Computed values

| crystal | symmetry | system | theory | remark | result |
|---|---|---|---|---|---|
| Sc4SnBiN2 | P-6m2 | O at the N position, site fraction 1/8 | HSE06 | - | density of states within about 0.4 eV of the Fermi level 0.381 states/eV per atom |
| ZrCuGa | P-6m2 | neutral Ga antisite on the Zr site (site 2 of 2), 36-atom supercell | HSE06 | - | density of states within about 0.4 eV of the Fermi level 0.328 states/eV per atom |
| silicon carbide | Imm2 | neutral C monovacancy (site 2 of 3), 30-atom supercell | r²SCAN+rVV10 | - | density of states within about 0.4 eV of the Fermi level 0.120 states/eV per atom |
| Ru6CoAg | P4/mmm | neutral Ag antisite on the Co site, 32-atom supercell | BEEF-vdW | - | density of states within about 0.4 eV of the Fermi level 1.409 states/eV per atom |
| Zr4SiGeAs2Te4 | I-42m | - | rev-vdW-DF2 | - | density of states within about 0.4 eV of the Fermi level 0.353 states/eV per atom |
| Ti2Ni2Zn3 | R-3m | Mn at the Ni position, site fraction 1/8 | PBEsol | - | density of states within about 0.4 eV of the Fermi level 0.555 states/eV per atom |
| Ag7Cu | P4/mmm | neutral Cu monovacancy, 32-atom supercell | SG4 | - | density of states within about 0.4 eV of the Fermi level 0.288 states/eV per atom |
| Al5BN3As3 | P3m1 | O at the N position (site 1 of 3), site fraction 1/12 | r²SCAN+rVV10 | - | density of states within about 0.4 eV of the Fermi level 0.106 states/eV per atom |
| Co2Al5 | P6_3/mmc | Sn at the Al position (next to 6 Al and 6 Co), site fraction 1/20 | r²SCAN | - | density of states within about 0.4 eV of the Fermi level 0.276 states/eV per atom |
| La2Au3Al4Ge | P-4m2 | neutral La self-interstitial, 30-atom supercell | PBEsol | - | density of states within about 0.4 eV of the Fermi level 0.352 states/eV per atom |
| Ca2AlO4 | I4/mmm | Zn at the Al position, site fraction 1/5 | r²SCAN+SOC | - | density of states within about 0.4 eV of the Fermi level 0.554 states/eV per atom |
| 1T-vanadium diselenide | - | Pb at the vanadium position, dopant: Pb, 25% | LDA | - | density of states within about 0.4 eV of the Fermi level 0.732 states/eV per atom; spin polarisation near the Fermi level 32.21 %; net spin moment of the cell 3.237 μB; largest spin moment on one atom 1.140 μB |
| Nb3In | P4/mmm | neutral In monovacancy, 32-atom supercell | PBEsol | - | density of states within about 0.4 eV of the Fermi level 0.694 states/eV per atom |
| NbMoSn2S8 | Pmm2 | Sb at the Sn position (site 2 of 2), site fraction 1/4 | rVV10 | - | density of states within about 0.4 eV of the Fermi level 0.457 states/eV per atom |
| Sc3In5 | Cmmm | neutral Sc antisite on the In site (site 3 of 3), 32-atom supercell | HSE12s | - | density of states within about 0.4 eV of the Fermi level 0.513 states/eV per atom |
| NbWSi3C5 | P3m1 | neutral Cu interstitial defect, 40-atom supercell | r²SCAN+SOC | doubtful: the cells may differ in a second way, such as a distortion that only some of them made, so their differences needn't come from the stated change | density of states within about 0.4 eV of the Fermi level 0.200 states/eV per atom |